Simulation summary

PBEsol run on (100) InAl2SbAs2 surface (space group Imm2), 6.3 Å film finished: EA = 4.93 eV
LDA run on Bi3Sb3Se2STe6, 2D slab (remark: doubtful) finished: EA = 4.40 eV
PBE+D3(BJ) run on (11-20) InGaSb2 surface (space group P3m1), 6.7 Å film finished: EA = 4.14 eV
LDA run on (010) K2NaAlAs2 surface (space group Ibam), 15.1 Å film finished: EA = 1.48 eV
PBE run on magnesium orthostannate (Mg2SnO4) (space group Pbam), (010)-oriented surface, 9.8 Å film finished: EA = 3.78 eV
r2SCAN+rVV10 run on Janus SnSSe (space group P3m1), 2D slab, 4 layers (remark: doubtful) finished: EA = 5.11 eV
PBE run on (010) IrSbTe surface (space group Pca2_1), 12.8 Å film finished: EA = 4.41 eV
r2SCAN+D3(BJ) run on W2MoS5Se, 2D slab (remark: doubtful) finished: EA = 4.19 eV
PBEsol run on HfSiO4 (space group Cmmm), (010) surface, 13.1 Å film finished: EA = 5.70 eV
PBE run on (11-20) GaAlNAs surface (space group R3m), 5.3 Å film finished: EA = 4.24 eV
PBEsol run on (110) half-Heusler TiNiSi surface, 9.8 Å film finished: EA = 4.15 eV
r2SCAN run on (11-20) ScGaN2 surface (space group P3m1), 6.7 Å film finished: EA = 2.24 eV
PBEsol run on (11-20) Pb5SSe2Te2 surface (space group R3m), 8.8 Å film finished: EA = 3.78 eV
PBEsol run on titanium dioxide (TiO2) (space group Pnma), (001)-oriented surface, 4.5 Å film finished: EA = 4.19 eV [experiment: TiO2 (phase not stated): electron affinity = 4.1 eV]
PBE+D3(BJ) run on indium monotelluride (InTe) (space group C2/m), (010)-oriented surface, 6.7 Å film finished: EA = 4.60 eV
HSE06 run on arsenic telluride (As2Te3) (space group C2/m), 2D slab, 3 layers (remark: doubtful: the step to a band edge, which was taken from another method's bands, may not hold here) finished: EA = 4.16 eV
PBEsol run on Ge4TeSe3, 2D slab (remark: doubtful) finished: EA = 3.41 eV
HSE06@PBE run on (010) GaAl2As3 surface (space group Imm2), 6.1 Å film finished: EA = 4.60 eV
r2SCAN+rVV10 run on LiGaS2, (11-20) film, about 8 Å thick (on the ordered crystal's own axes) finished: EA = 3.80 eV
HSE06@PBE run on Bi4Sb4Se7STe4, 2D slab finished: EA = 4.43 eV
TPSS run on (11-20) In2GaAlN4 surface (space group P3m1), 5.1 Å film finished: EA = 4.45 eV
HSE06@PBE run on (11-20) alpha-lithium gallate surface, 7.3 Å film finished: EA = 3.01 eV
PBEsol+D3 run on Sb4Se3Te3 (space group Pm), 2D slab, 3 layers (remark: doubtful) finished: EA = 4.82 eV
r2SCAN run on (010) Cd5HgS6 surface (space group Cm), 12.6 Å film finished: EA = 4.47 eV
LDA run on InSbTe3 (space group R3m), 2D slab, 1 layer (remark: doubtful) finished: EA = 5.16 eV
HSE06@PBE run on CdPbSSe (space group R3m), (11-20) surface, 6.1 Å film finished: EA = 2.90 eV
rSCAN run on InGaSSe (space group R3m), 2D slab, 3 layers (remark: doubtful) finished: EA = 5.37 eV
PBE+D3(BJ) run on TiCrI6 (space group R3), 2D slab, 1 layer finished: EA = 4.71 eV
PBEsol run on (010) Cd3ZnSe4 surface (space group Cm), 8.4 Å film finished: EA = 4.20 eV
PBEsol run on thenardite (sodium sulfate) (space group Fddd), (010)-oriented surface, 4.9 Å film finished: EA = 1.82 eV
LDA run on tin dioxide (SnO2) (space group P6_3mc), 2D slab, 5 layers (remark: doubtful) finished: EA = 7.41 eV [experiment: SnO2 (P42/mnm): electron affinity = 4.8 eV]
PBEsol run on PbZnO2 (space group P21/m), (010) surface, 16.5 Å film (remark: doubtful: the cells may differ in a second way, such as a distortion that only some of them made, so their differences needn't come from the stated change) finished: EA = 3.10 eV